DFT results

Compound  Theory  Remark  Bond dissociation energy at 0 K [eV]
gas-phase dissociation MoOCl(OMe) → MoO(OMe) + Cl  ωB97M-V//ωB97X-D3(BJ)  not checked against measurements  4.34